PBEsol+D3 gives a two-dimensional crystal of In₃AlGa₂S₃Se₃ (Cm, #8) (2 layers) (remark: doubtful) an ionization potential (IP) of 5.03 eV.

HSEsol predicts that a two-dimensional crystal of plumbous chloride (PbCl₂) has an ionization potential (IP) of 7.95 eV.

GGA-PBEsol gives the (11-20) surface of SnGe3 (R3m) (6.3 Å film, hydrogen-capped) an ionization potential (IP) of 4.60 eV.

GGA-PBEsol predicts that InGa₂N₃(1 0 0) surface (Cmc2₁, #36) (5.0 Å film) has an ionization potential (IP) of 5.97 eV.

PBE+D3(BJ) gives a sheet of In3GaS4 (remark: doubtful) an ionization potential (IP) of 6.57 eV.

GGA-PBE gives a two-dimensional crystal of stannic sulfide (SnS₂) an ionization potential (IP) of 6.82 eV.

GGA-PBEsol gives InGa₂Al₂P₅(112̄0) surface (R3m, #160) (5.9 Å film) an ionization potential (IP) of 5.50 eV.

GGA-PBEsol gives Al₂PAs(112̄0) surface (P3m1, #156) (11.8 Å film) an ionization potential (IP) of 5.52 eV.